Computed values

Compound	Symmetry	Case	Functional	Remark	Result	experiment
ScIn$_7$N$_8$	Cm	-	DFT-r2SCAN	-	density 6.46 g/cm³; energy above competing phases 41 meV/atom; cohesive energy 4.01 eV/atom	-
double perovskite Sr$_2$LuRuO$_6$	-	-	DFT-r2SCAN	-	bulk modulus 156 GPa	-
PrFe$_2$GeC	Cmcm	(112)-oriented surface	DFT-r2SCAN	-	surface energy 1.36 J/m²	-
Sc$_4$ZrN$_4$	I4/m	-	DFT-r2SCAN	-	elongation of the equilibrium shape 1; flatness of the equilibrium shape 1.07; share of the equilibrium shape on its main form of face 64 %; mean surface energy of the equilibrium shape 1.46 J/m²; formation energy of a 5 nm particle -1.721 eV per atom; sphericity of the equilibrium shape 0.82	-
ZrTe$_4$	P4/mcc	(110)-oriented surface	r2SCAN+rVV10	-	surface energy 0.28 J/m²	-
Ba$_3$Sb$_2$O	Pbam	missing Sb atom	the study of a defect in HSE06 (with r2SCAN+rVV10's lattice and size correction)	-	distance of the Sb vacancy's deepest level from a band edge, by HSE06 0.14 eV; defect's donor level by HSE06, below the conduction-band bottom 0.14 eV	-
Nb6Cr7	R-3m	(01-12) surface	DFT-r2SCAN	-	surface energy 2.57 J/m²	-
Bi$_2$WO$_6$	C2/m	-	HSE06+D3	-	computed least direct gap 3.40 eV; computed band gap with spin-orbit coupling 3.09 eV; density 9.61 g/cm³; energy above competing phases 22 meV/atom	Bi2WO6 (Pca21): density 9.5 g/cm³
rock-salt ScAs	Fm-3m	-	r2SCAN+rVV10	-	bulk modulus 94 GPa	-
KPd2	Fd-3m	(331) surface	DFT-r2SCAN	-	surface energy 0.82 J/m²	-
La$_5$Ni$_2$Cu$_5$	Cmcm	-	DFT-r2SCAN	the magnetic order is undecided	magnetic moment 0.03 μB per atom	-
BaCa$_2$O$_3$	P$\bar{3}$m1	Cu-on-Ca substitution	r2SCAN, against HSE06's band edges	-	defect's donor level, below the conduction-band bottom 2.64 eV; defect's acceptor level, above the valence-band top 2.06 eV; defect's deepest level, from the nearer band edge 1.80 eV	-
Ba$_3$V$_2$S$_8$	R$\bar{3}$m	-	r2SCAN+rVV10	-	magnetic moment 0.00 μB per atom	-
HfTi$_3$N	Pmn2$_1$	(010)-oriented surface	DFT-r2SCAN	-	work function 3.42 eV	-
Ni$_4$CuZn$_3$	I4/mmm	(101)-oriented surface	RPBE	on the Ni2CuZn side of (101), nearest to Ni	barrier to splitting gaseous H2 in RPBE 0.11 eV	-
ErPdGa	Pnma	(101) surface	RPBE	on (101)	barrier to splitting gaseous O2 in RPBE 0.00 eV	-
Cu$_{16}$Al$_{15}$AsSe$_{16}$S$_{16}$	C2	(201)-oriented surface	DFT-r2SCAN	-	surface energy 0.50 J/m²	-
CaY2O4	Fd-3m	-	r2SCAN+rVV10, averaged at 300 K	-	mean hole mass 1.98 mₑ	-
half-Heusler TbNiSb	F-43m	neutral Ni vacancy, Ni-rich	DFT-r2SCAN	-	formation energy 0.32 eV	-
SnGeSe$_2$	Pmc2$_1$	-	the study of doping limits (r2SCAN+rVV10, against HSE06's band edges)	-	n-type doping limit below the conduction-band bottom 0.354 eV; p-type doping limit above the valence-band top -0.17 eV	-
ZnIn$_2$SnO$_6$	R3	-	derived from a search for surface states (r2SCAN)	may differ on a face or cut of like energy; a learned potential puts a cut that couldn't be used 0.26 J/m² lower	share of the crystal's semilocal gap that the face keeps 56 %	-
CoGa$_8$Sn$_7$F$_{40}$	C2	-	DFT-HSE06	-	computed band gap 4.31 eV	-
Cu$_8$Zn$_2$Si	C2/m	-	DFT-r2SCAN	-	formation energy -0.07 eV per atom	-
zincblende ZnTe	-	-	r2SCAN+rVV10	-	formation energy -0.53 eV per atom	formation enthalpy -28.1 kcal/mol (298 K)
Zr4Zn3	P6/mmm	(11-20) surface	DFT-r2SCAN	-	surface energy 1.76 J/m²	-
Ca$_3$NiSn$_3$	C2/m	(20$\bar{1}$)-oriented surface	DFT-r2SCAN	-	adsorption energy of whole H2 in r2SCAN -0.08 eV	-
La$_2$MoN$_3$	Immm	neutral missing N atom	DFT-r2SCAN	-	change of the net moment by a vacancy 1.6 μB	-
CdZnTe$_2$	I$\bar{4}$2d	-	r2SCAN with spin-orbit coupling	-	band gap with spin-orbit coupling in r2SCAN 1.23 eV	-
Ir$_4$Zn$_3$Si	I4/mmm	-	DFT-r2SCAN	-	mean energy of a set of vacancies 1.16 eV	-
CrAu$_5$	Cmmm	-	DFT-r2SCAN	-	largest atomic moment 3.83 μB; magnetisation 0.00 T; size of the spin polarisation at Fermi level 0.00 %; lead of parallel spins over the best other order -30 meV per magnetic atom	-
scheelite CaWO$_4$	-	-	r2SCAN+U	-	density 6.13 g/cm³; energy above competing phases -127 meV/atom	density 6060 kg/m³, or 6.06 g/cm³
ZnWN$_2$	P6$_3$/mmc	-	HSE06+D3	-	formation energy -0.41 eV per atom	-